Pd2Si (P-62m)
functional: PBEsol
formation enthalpy: -0.8 eV per atom
experimental value: formation enthalpy -240.2 kJ/mol, or -0.8297 eV/atom

AlGa2Li3S6 (Cm)
functional: RPA@r²SCAN
remark: doubtful: it includes the strain energy of another functional's geometry
formation enthalpy: -1.2 eV per atom

CoNiPdPt (I-4m2)
functional: r2SCAN
remark: doubtful: the cell isn't fully relaxed
formation enthalpy: 0.0 eV per atom

Hf3N8Sc2Zr3 (Fmmm)
functional: N12
formation enthalpy: -1.7 eV per atom

GaPtSc (Pnma)
functional: r²SCAN+SOC
remark: doubtful: it includes the strain energy of another functional's geometry
formation enthalpy: -1.2 eV per atom

Na4H4ClF7 (Cm)
functional: LDA
remark: doubtful: it includes the strain energy of another functional's geometry
formation enthalpy: -2.4 eV per atom

HfNbO8Ta2 (Pmmm)
functional: SevenNet-0 (machine-learned potential)
formation enthalpy: -2.8 eV per atom

VPd3 (Pm-3m)
functional: HSE06
remark: not the ground state; doubtful: it includes the strain energy of another functional's geometry
formation enthalpy: -0.5 eV per atom

As2In3P (P-3m1)
functional: r2SCAN
formation enthalpy: -0.1 eV per atom

Co3IrNi (R3m)
functional: BEEF-vdW
remark: doubtful: it includes the strain energy of another functional's geometry
formation enthalpy: 0.1 eV per atom

Cu4Mg2SiGeS8 (Amm2)
functional: r2SCAN
formation enthalpy: -0.8 eV per atom

BaPd2Ga (Pmmn)
functional: HSE06
remark: doubtful: it includes the strain energy of another functional's geometry
formation enthalpy: -0.8 eV per atom

HfMg3Sc4 (P4/mmm)
functional: r2SCAN
formation enthalpy: 0.0 eV per atom

AlCu2Hf (P63/mmc)
functional: PBEsol
formation enthalpy: -0.3 eV per atom

ScPtIn2 (Cmcm)
functional: r2SCAN
formation enthalpy: -0.8 eV per atom

Zr5TaRu8AlGa (P2/m)
functional: PBEsol
formation enthalpy: -0.6 eV per atom